[DD-PBE0] fluorine-on-oxygen substitutional defect in amorphous indium-gallium-zinc oxide (In:Ga:Zn molar ratio of 1:1:4), first shell of the O site before the defect is introduced: Ga at 1.82 Å, Zn at 1.89 and 1.92 Å (remark: a learned potential made the glass; not checked against measurements; one site in one model): reaction energy of filling the O vacancy (negative if favourable) (from ½F2, charge 0 when empty and +1 when filled, Fermi level at the conduction band minimum) = -4.03 eV, reaction energy of filling the O vacancy (negative if favourable) (from ½F2, charge +2 when empty and +1 when filled, Fermi level at the conduction band minimum) = -5.47 eV